optB86b-vdW run on In₂BC₂ (I4/mmm) finished: volume per atom = 13.6 Å³/atom
BEEF-vdW run on Mg3ZrIr4 (P4/mmm) finished: volume per atom = 16.0 Å³/atom
BEEF-vdW run on CuAl₃ (C2/m) finished: volume per atom = 15.2 Å³/atom
DFT (r2SCAN) run on HfW (P2₁/m) finished: volume per atom = 18.4 Å³/atom